| compound | space group | system | functional | remark | result |
|---|---|---|---|---|---|
| Ga2Al2Te3S3 | Cm | - | PBE0 | - | theoretical band gap 2.44 eV |
| cubic Mg-Zr-Cu compound MgZrCu4 | F-43m | - | MS-PBEl | - | volume 14.3 Å³ per atom |
| trigonal MgZn5S3Se3 | P3m1 | ε_biax = +2.4% in the (0001) plane, all other strains zero | DFT-PBEsol | without LO-TO splitting | highest zone-center phonon 341 cm⁻¹ |
| monoclinic ordered Cd0.75Zn0.25S0.75Te0.25 | Pm | - | Stillinger-Weber (force field) | - | shear modulus (Hill average) 35.31 GPa; Young's modulus (Hill average) 89.11 GPa; Poisson's ratio (Hill average) 0.262; longitudinal speed of sound in a polycrystal 4.650 km/s; transverse speed of sound in a polycrystal 2.642 km/s; elastic Debye temperature 296.3 K |
| monoclinic Rb2AcLaSe4 (rubidium actinium lanthanum selenide) | P2/m | - | DFT-PBEsol | doubtful | electron effective mass 0.58 electron masses |
| hexagonal RbIBr2 | P6_3/mmc | - | HISS | - | electron effective mass 0.74 electron masses |
| tetragonal Na3CdH5 (sodium cadmium hydride) | I4/mcm | - | MACE-MPA-0 (machine-learned potential) | - | shear modulus (Hill average) 9.77 GPa; Young's modulus (Hill average) 25.43 GPa; elastic constant C11 34.06 GPa; elastic constant C12 10.52 GPa; elastic constant C13 16.55 GPa; elastic constant C33 39.45 GPa |
| monoclinic ordered Cs0.5Rb0.5GeF3 | Pm | - | r2SCAN+D3(BJ)-ATM+SOC | doubtful | hole mass (harmonic mean over directions) 1.605 m_e |